Computed values

palladium germanide (Pd$_{3}$Ge) (space group Pm$\bar{3}$m), on the lattice of Pd3Sn | DFT-PBEsol (remark: without LO-TO splitting) | highest-frequency Γ mode without LO–TO splitting 188 cm^-1
Al$_{7}$N$_{4}$Sb$_{3}$ (space group R3m) | DFT-PBEsol (remark: doubtful) | density of states within about 0.4 eV of the Fermi energy 0.216 states/eV per atom
CaSc2TiO6 (space group R3) | DFT-r2SCAN | lowest zone-centre optic mode frequency (negative when imaginary) 166.1 cm^-1 | orientationally averaged electronic relative permittivity ε$_{r}$,∞ 4.494 | mean long-wavelength refractive index 2.120 | birefringence n$_{∥}$ − n$_{⊥}$ relative to the optic axis -0.075
ZrNbCO (space group P4/mmm) | DFT-r2SCAN | V/N 11.7 Å^3/atom
Sc$_{4}$As$_{3}$S (space group Cmmm), +2% biaxial strain in the (001) plane, other dimensions held | MS-PBEl | calculated E$_{gap}$ 0.00 eV
tin lead sulfide (Sn$_{3}$PbS$_{8}$) (space group R$\bar{3}$) | PET-OMat-S (machine-learned potential) | ΔH$_{f}$ -0.22 eV atom⁻¹
Hf$_{3}$Ga$_{5}$ intermetallic (space group Pmmm) | DFT-r2SCAN | density 10.47 g/cm3 | ⟨d$_{NN}$⟩ 2.798 Å | a-axis length 3.942 Å | lattice parameter b 4.134 Å | unit-cell parameter c 8.603 Å | average nearest-neighbor distance at the 12-coordinate Hf site 2.933 Å
gold gallium tin sulfide (AuGaSnS$_{4}$) (space group I$\bar{4}$), on the lattice of AgGaSnS4 | RS-DDH | calculated E$_{gap}$ 1.79 eV